diffusion of the Si self-interstitial along the (114)[1-10] symmetric tilt grain boundary in C11b WSi2
functional: DFT-PBEsol
remark: not checked against measurements
E_seg relative to the same defect in bulk WSi2 (negative = bound): -3.67 eV